Q: What does r2SCAN give for L12 Pd3Sn [Pm-3m, no. 221] (remark: without LO-TO splitting)?
A: The highest Γ-point phonon frequency is 198 cm⁻¹.

Q: What does r2SCAN give for Ti3Cu4 [I4/mmm, no. 139] (+0.5% [001] uniaxial strain) (remark: without LO-TO splitting)?
A: The highest Γ-point phonon frequency is 321 cm⁻¹.

Task: estimate the r2SCAN result for Sr2Cd2SiGe [P4mm, no. 99] (fixed Sr2Mg2SiGe cell).
Answer: density of states within about 0.2 eV of the Fermi energy 0.183 states/eV per atom and ħω_p,c 0.446 eV

Task: estimate the HSE06 result for Ti4CuGaC2 [P-6m2].
Answer: density of states within about 0.2 eV of the Fermi energy 0.547 states/eV per atom

Q: What does HSE06+D3(BJ) give for Pt4Se3S5 [P3m1, no. 156] (remark: doubtful: it relaxed to a cell whose proportions differ from the given one's by over 8%)?
A: The enthalpy of formation is -0.51 eV per atom.

Q: What does SOGGA11 give for Mg2TaIn [P4/mmm]?
A: The lowest zone-center optical phonon frequency (negative if imaginary) is 113.0 cm⁻¹.

Q: What does PBEsol give for Li2InGaO4 [I-4]?
A: The me* is 0.36 mₑ.

Q: What does LDA give for NbPtS2Se2 [P-3m1, no. 164]?
A: The enthalpy of formation is -0.72 eV per atom.